DFT results

r2SCAN with HSE06 band edges predicts that Ag<sub>2</sub>TeS<sub>3</sub> (Cc) has a p-type doping limit above the VBM of 0.30 eV and an n-type doping limit (E<sub>CBM</sub> − E<sub>F</sub>) of 0.81 eV.
r2SCAN with HSE06 band edges gives NaZnPO4 (P21/c) (remark: only lower bounds) a p-type doping limit above the VBM of 1.68 eV and an n-type doping limit (E<sub>CBM</sub> − E<sub>F</sub>) of 1.04 eV.
r2SCAN with HSE06 band edges gives K3P6N11 (P4132) a p-type doping limit above the VBM of 1.35 eV and an n-type doping limit (E<sub>CBM</sub> − E<sub>F</sub>) of 1.64 eV.
r2SCAN with HSE06 band edges predicts that Al<sub>6</sub>NaRb<sub>2</sub>F<sub>21</sub> (C2) (remark: only lower bounds; By its imaginary polar vibration the perfect crystal would distort at 0 K, and these numbers are for the undistorted form) has a p-type doping limit above the VBM of 1.57 eV.
r2SCAN with HSE06 band edges predicts that Li<sub>2</sub>CN<sub>2</sub> (I4/mmm) has a p-type doping limit above the VBM of 1.43 eV and an n-type doping limit (E<sub>CBM</sub> − E<sub>F</sub>) of -0.01 eV.
r2SCAN with HSE06 band edges gives Li3Zn2SbO6 (C2/m) a p-type doping limit above the VBM of 1.37 eV and an n-type doping limit (E<sub>CBM</sub> − E<sub>F</sub>) of 1.73 eV.
r2SCAN with HSE06 band edges gives InCuSrS<sub>3</sub> (P2<sub>1</sub>/m) a p-type doping limit above the VBM of -0.43 eV and an n-type doping limit (E<sub>CBM</sub> − E<sub>F</sub>) of 0.70 eV.
r2SCAN+rVV10 with HSE06 band edges predicts that cinnabar-type HgSe has a p-type doping limit above the VBM of -0.04 eV and an n-type doping limit (E<sub>CBM</sub> − E<sub>F</sub>) of -0.09 eV.
r2SCAN with HSE06 band edges gives YPS (Pnma) a p-type doping limit above the VBM of -0.53 eV and an n-type doping limit (E<sub>CBM</sub> − E<sub>F</sub>) of -0.87 eV.
r2SCAN+rVV10 with HSE06 band edges gives Ba<sub>2</sub>GeSb<sub>4</sub>S<sub>10</sub> (P4<sub>2</sub>/mbc) a p-type doping limit above the VBM of 0.32 eV and an n-type doping limit (E<sub>CBM</sub> − E<sub>F</sub>) of 0.42 eV.
r2SCAN+rVV10 with HSE06 band edges gives kesterite SnZnAg<sub>2</sub>Te<sub>4</sub> a p-type doping limit above the VBM of -0.04 eV and an n-type doping limit (E<sub>CBM</sub> − E<sub>F</sub>) of 0.29 eV.
r2SCAN with HSE06 band edges gives Sc<sub>2</sub>SrO<sub>4</sub> (Pnma) a p-type doping limit above the VBM of 0.59 eV and an n-type doping limit (E<sub>CBM</sub> − E<sub>F</sub>) of 0.08 eV.